Computed values

[binary-encounter-Bethe (BEB) theory on Hartree-Fock orbitals with an ωB97M-V threshold] gaseous CH2NMe2, name: dimethylaminomethyl radical (remark: not checked against measurements): total ionization cross section at an incident electron energy of 8 eV = 0.283 Å², total ionization cross section at an incident electron energy of 10 eV = 0.594 Å², total ionization cross section at an incident electron energy of 12 eV = 0.958 Å², total ionization cross section at an incident electron energy of 15 eV = 1.62 Å², total ionization cross section at an incident electron energy of 20 eV = 3.66 Å², total ionization cross section at an incident electron energy of 30 eV = 6.96 Å²
[binary-encounter-Bethe (BEB) theory on Hartree-Fock orbitals with an ωB97M-V threshold] gaseous Al(NMe2)2, name: bis(dimethylamido)aluminium (remark: not checked against measurements): total ionization cross section at an incident electron energy of 8 eV = 0.195 Å², total ionization cross section at an incident electron energy of 10 eV = 0.786 Å², total ionization cross section at an incident electron energy of 12 eV = 1.70 Å², total ionization cross section at an incident electron energy of 15 eV = 3.33 Å², total ionization cross section at an incident electron energy of 20 eV = 7.23 Å², total ionization cross section at an incident electron energy of 30 eV = 13.0 Å²
[binary-encounter-Bethe (BEB) theory on Hartree-Fock orbitals with an ωB97M-V threshold] gaseous AlCpCl, name: chloro(cyclopentadienyl)aluminium (remark: not checked against measurements): total ionization cross section at an incident electron energy of 8 eV = 0.222 Å², total ionization cross section at an incident electron energy of 10 eV = 0.718 Å², total ionization cross section at an incident electron energy of 12 eV = 1.71 Å², total ionization cross section at an incident electron energy of 15 eV = 3.68 Å², total ionization cross section at an incident electron energy of 20 eV = 7.25 Å², total ionization cross section at an incident electron energy of 30 eV = 12.3 Å²
[binary-encounter-Bethe (BEB) theory on Hartree-Fock orbitals with an ωB97M-V threshold] gaseous Al(acac), name: (acetylacetonato)aluminium (remark: not checked against measurements): total ionization cross section at an incident electron energy of 8 eV = 0.298 Å², total ionization cross section at an incident electron energy of 10 eV = 1.23 Å², total ionization cross section at an incident electron energy of 12 eV = 2.25 Å², total ionization cross section at an incident electron energy of 15 eV = 3.64 Å², total ionization cross section at an incident electron energy of 20 eV = 6.66 Å², total ionization cross section at an incident electron energy of 30 eV = 11.5 Å²
[binary-encounter-Bethe (BEB) theory on Hartree-Fock orbitals with an ωB97M-V threshold] gaseous Mo(C2H4), name: (ethylene)molybdenum (remark: not checked against measurements; Hartree-Fock's electronic state may differ from DFT's): total ionization cross section at an incident electron energy of 8 eV = 0.265 Å², total ionization cross section at an incident electron energy of 10 eV = 1.07 Å², total ionization cross section at an incident electron energy of 12 eV = 2.27 Å², total ionization cross section at an incident electron energy of 15 eV = 4.04 Å², total ionization cross section at an incident electron energy of 20 eV = 6.69 Å², total ionization cross section at an incident electron energy of 30 eV = 9.91 Å²
[binary-encounter-Bethe (BEB) theory on Hartree-Fock orbitals with an ωB97M-V threshold] gaseous Zn(MeCp)2, name: bis(methylcyclopentadienyl)zinc (remark: not checked against measurements): total ionization cross section at an incident electron energy of 8 eV = 0.146 Å², total ionization cross section at an incident electron energy of 10 eV = 1.44 Å², total ionization cross section at an incident electron energy of 12 eV = 3.03 Å², total ionization cross section at an incident electron energy of 15 eV = 5.59 Å², total ionization cross section at an incident electron energy of 20 eV = 11.5 Å², total ionization cross section at an incident electron energy of 30 eV = 20.4 Å²
[binary-encounter-Bethe (BEB) theory on Hartree-Fock orbitals with an ωB97M-V threshold] gaseous SiMe2I, name: iododimethylsilicon (remark: not checked against measurements): total ionization cross section at an incident electron energy of 8 eV = 0.0912 Å², total ionization cross section at an incident electron energy of 10 eV = 0.486 Å², total ionization cross section at an incident electron energy of 12 eV = 1.57 Å², total ionization cross section at an incident electron energy of 15 eV = 3.57 Å², total ionization cross section at an incident electron energy of 20 eV = 7.05 Å², total ionization cross section at an incident electron energy of 30 eV = 11.4 Å²
[binary-encounter-Bethe (BEB) theory on Hartree-Fock orbitals with an ωB97M-V threshold] gaseous AlMe(hfac), name: (hexafluoroacetylacetonato)(methyl)aluminium (remark: not checked against measurements): total ionization cross section at an incident electron energy of 8 eV = 0.0607 Å², total ionization cross section at an incident electron energy of 10 eV = 0.265 Å², total ionization cross section at an incident electron energy of 12 eV = 0.471 Å², total ionization cross section at an incident electron energy of 15 eV = 1.11 Å², total ionization cross section at an incident electron energy of 20 eV = 3.55 Å², total ionization cross section at an incident electron energy of 30 eV = 9.62 Å²
[binary-encounter-Bethe (BEB) theory on Hartree-Fock orbitals with an ωB97M-V threshold] gaseous Zn(OH)(Me-amd), name: (N,N'-dimethylacetamidinato)(hydroxo)zinc (remark: not checked against measurements): total ionization cross section at an incident electron energy of 8 eV = 0.0282 Å², total ionization cross section at an incident electron energy of 10 eV = 0.409 Å², total ionization cross section at an incident electron energy of 12 eV = 0.838 Å², total ionization cross section at an incident electron energy of 15 eV = 2.16 Å², total ionization cross section at an incident electron energy of 20 eV = 5.50 Å², total ionization cross section at an incident electron energy of 30 eV = 11.0 Å²
[binary-encounter-Bethe (BEB) theory on Hartree-Fock orbitals with an ωB97M-V threshold] gaseous BH(OH2), name: aquahydridoboron (remark: not checked against measurements; a structure keeps a stray imaginary mode): total ionization cross section at an incident electron energy of 8 eV = 0.288 Å², total ionization cross section at an incident electron energy of 10 eV = 1.01 Å², total ionization cross section at an incident electron energy of 12 eV = 1.62 Å², total ionization cross section at an incident electron energy of 15 eV = 2.33 Å², total ionization cross section at an incident electron energy of 20 eV = 3.37 Å², total ionization cross section at an incident electron energy of 30 eV = 4.73 Å²
[binary-encounter-Bethe (BEB) theory on Hartree-Fock orbitals with an ωB97M-V threshold] gaseous Ru(PH3), name: (phosphine)ruthenium (remark: not checked against measurements; Hartree-Fock's electronic state may differ from DFT's; a species has a lower, rearranged form): total ionization cross section at an incident electron energy of 8 eV = 0.545 Å², total ionization cross section at an incident electron energy of 10 eV = 1.23 Å², total ionization cross section at an incident electron energy of 12 eV = 2.06 Å², total ionization cross section at an incident electron energy of 15 eV = 3.35 Å², total ionization cross section at an incident electron energy of 20 eV = 5.64 Å², total ionization cross section at an incident electron energy of 30 eV = 8.38 Å²
[binary-encounter-Bethe (BEB) theory on Hartree-Fock orbitals with an ωB97M-V threshold] gaseous InMe(NCO), name: (isocyanato)(methyl)indium (remark: not checked against measurements): total ionization cross section at an incident electron energy of 8 eV = 0.00268 Å², total ionization cross section at an incident electron energy of 10 eV = 0.268 Å², total ionization cross section at an incident electron energy of 12 eV = 0.662 Å², total ionization cross section at an incident electron energy of 15 eV = 1.65 Å², total ionization cross section at an incident electron energy of 20 eV = 3.72 Å², total ionization cross section at an incident electron energy of 30 eV = 6.94 Å²
[binary-encounter-Bethe (BEB) theory on Hartree-Fock orbitals with an ωB97M-V threshold] gaseous Ge(NHMe)(NEtMe), name: (ethylmethylamido)(methylamido)germanium (remark: not checked against measurements): total ionization cross section at an incident electron energy of 8 eV = 0.0294 Å², total ionization cross section at an incident electron energy of 10 eV = 0.988 Å², total ionization cross section at an incident electron energy of 12 eV = 2.06 Å², total ionization cross section at an incident electron energy of 15 eV = 3.87 Å², total ionization cross section at an incident electron energy of 20 eV = 7.95 Å², total ionization cross section at an incident electron energy of 30 eV = 13.9 Å²
[binary-encounter-Bethe (BEB) theory on Hartree-Fock orbitals with an ωB97M-V threshold] gaseous Hf(NEt2), name: (diethylamido)hafnium (remark: not checked against measurements; Hartree-Fock's electronic state may differ from DFT's): total ionization cross section at an incident electron energy of 8 eV = 1.33 Å², total ionization cross section at an incident electron energy of 10 eV = 2.87 Å², total ionization cross section at an incident electron energy of 12 eV = 4.26 Å², total ionization cross section at an incident electron energy of 15 eV = 6.29 Å², total ionization cross section at an incident electron energy of 20 eV = 10.1 Å², total ionization cross section at an incident electron energy of 30 eV = 15.1 Å²
[binary-encounter-Bethe (BEB) theory on Hartree-Fock orbitals with an ωB97M-V threshold] gaseous Co(CO)2(NO)(NCMe), name: (acetonitrile)dicarbonyl(nitrosyl)cobalt (remark: not checked against measurements; its ionization threshold is unsure; Hartree-Fock's electronic state may differ from DFT's; spin-contaminated): total ionization cross section at an incident electron energy of 8 eV = 0.0560 Å², total ionization cross section at an incident electron energy of 10 eV = 0.344 Å², total ionization cross section at an incident electron energy of 12 eV = 0.709 Å², total ionization cross section at an incident electron energy of 15 eV = 1.40 Å², total ionization cross section at an incident electron energy of 20 eV = 3.49 Å², total ionization cross section at an incident electron energy of 30 eV = 8.27 Å²
[binary-encounter-Bethe (BEB) theory on Hartree-Fock orbitals with an ωB97M-V threshold] gaseous HfCpMe2, name: (cyclopentadienyl)dimethylhafnium (remark: not checked against measurements; Hartree-Fock's electronic state may differ from DFT's): total ionization cross section at an incident electron energy of 8 eV = 0.444 Å², total ionization cross section at an incident electron energy of 10 eV = 1.07 Å², total ionization cross section at an incident electron energy of 12 eV = 2.49 Å², total ionization cross section at an incident electron energy of 15 eV = 4.77 Å², total ionization cross section at an incident electron energy of 20 eV = 9.52 Å², total ionization cross section at an incident electron energy of 30 eV = 16.0 Å²
[binary-encounter-Bethe (BEB) theory on Hartree-Fock orbitals with an ωB97M-V threshold] gaseous Fe(CO)2(NO), name: dicarbonyl(nitrosyl)iron (remark: not checked against measurements; its ionization threshold is unsure; Hartree-Fock's electronic state may differ from DFT's; spin-contaminated): total ionization cross section at an incident electron energy of 8 eV = 0.0320 Å², total ionization cross section at an incident electron energy of 10 eV = 0.223 Å², total ionization cross section at an incident electron energy of 12 eV = 0.537 Å², total ionization cross section at an incident electron energy of 15 eV = 1.09 Å², total ionization cross section at an incident electron energy of 20 eV = 2.37 Å², total ionization cross section at an incident electron energy of 30 eV = 5.46 Å²
[binary-encounter-Bethe (BEB) theory on Hartree-Fock orbitals with an ωB97M-V threshold] gaseous Si(NH2)(NMe2)3, name: aminotris(dimethylamino)silane (remark: not checked against measurements): total ionization cross section at an incident electron energy of 8 eV = 0.0164 Å², total ionization cross section at an incident electron energy of 10 eV = 0.525 Å², total ionization cross section at an incident electron energy of 12 eV = 1.51 Å², total ionization cross section at an incident electron energy of 15 eV = 3.61 Å², total ionization cross section at an incident electron energy of 20 eV = 9.39 Å², total ionization cross section at an incident electron energy of 30 eV = 18.5 Å²
[binary-encounter-Bethe (BEB) theory on Hartree-Fock orbitals with an ωB97M-V threshold] gaseous Mo(NMe2)2, name: bis(dimethylamido)molybdenum (remark: not checked against measurements; Hartree-Fock's electronic state may differ from DFT's): total ionization cross section at an incident electron energy of 8 eV = 0.274 Å², total ionization cross section at an incident electron energy of 10 eV = 0.901 Å², total ionization cross section at an incident electron energy of 12 eV = 1.97 Å², total ionization cross section at an incident electron energy of 15 eV = 3.99 Å², total ionization cross section at an incident electron energy of 20 eV = 8.36 Å², total ionization cross section at an incident electron energy of 30 eV = 14.7 Å²
[binary-encounter-Bethe (BEB) theory on Hartree-Fock orbitals with an ωB97M-V threshold] gaseous Ir(allyl)(CO), name: (allyl)(carbonyl)iridium (remark: not checked against measurements; Hartree-Fock's electronic state may differ from DFT's): total ionization cross section at an incident electron energy of 8 eV = 0.0977 Å², total ionization cross section at an incident electron energy of 10 eV = 0.623 Å², total ionization cross section at an incident electron energy of 12 eV = 1.75 Å², total ionization cross section at an incident electron energy of 15 eV = 3.60 Å², total ionization cross section at an incident electron energy of 20 eV = 6.85 Å², total ionization cross section at an incident electron energy of 30 eV = 11.8 Å²
[binary-encounter-Bethe (BEB) theory on Hartree-Fock orbitals with an ωB97M-V threshold] gaseous PMe2, name: dimethylphosphorus (remark: not checked against measurements): total ionization cross section at an incident electron energy of 8 eV = 0.00315 Å², total ionization cross section at an incident electron energy of 10 eV = 0.341 Å², total ionization cross section at an incident electron energy of 12 eV = 0.935 Å², total ionization cross section at an incident electron energy of 15 eV = 1.92 Å², total ionization cross section at an incident electron energy of 20 eV = 4.12 Å², total ionization cross section at an incident electron energy of 30 eV = 7.19 Å²
[binary-encounter-Bethe (BEB) theory on Hartree-Fock orbitals with an ωB97M-V threshold] gaseous BH(NMe2), name: (dimethylamido)hydridoboron (remark: not checked against measurements): total ionization cross section at an incident electron energy of 8 eV = 0.0908 Å², total ionization cross section at an incident electron energy of 10 eV = 0.415 Å², total ionization cross section at an incident electron energy of 12 eV = 0.840 Å², total ionization cross section at an incident electron energy of 15 eV = 1.56 Å², total ionization cross section at an incident electron energy of 20 eV = 3.57 Å², total ionization cross section at an incident electron energy of 30 eV = 6.72 Å²
[binary-encounter-Bethe (BEB) theory on Hartree-Fock orbitals with an ωB97M-V threshold] gaseous Cu(PH3), name: (phosphine)copper (remark: not checked against measurements; Hartree-Fock's electronic state may differ from DFT's): total ionization cross section at an incident electron energy of 8 eV = 1.03 Å², total ionization cross section at an incident electron energy of 10 eV = 1.75 Å², total ionization cross section at an incident electron energy of 12 eV = 2.29 Å², total ionization cross section at an incident electron energy of 15 eV = 3.04 Å², total ionization cross section at an incident electron energy of 20 eV = 4.49 Å², total ionization cross section at an incident electron energy of 30 eV = 6.35 Å²
[binary-encounter-Bethe (BEB) theory on Hartree-Fock orbitals with an ωB97M-V threshold] gaseous IrCp(SMe2), name: (cyclopentadienyl)(dimethyl sulfide)iridium (remark: not checked against measurements; Hartree-Fock's electronic state may differ from DFT's; a ground state's spin is unsure): total ionization cross section at an incident electron energy of 8 eV = 0.667 Å², total ionization cross section at an incident electron energy of 10 eV = 1.89 Å², total ionization cross section at an incident electron energy of 12 eV = 3.75 Å², total ionization cross section at an incident electron energy of 15 eV = 6.66 Å², total ionization cross section at an incident electron energy of 20 eV = 12.3 Å², total ionization cross section at an incident electron energy of 30 eV = 20.4 Å²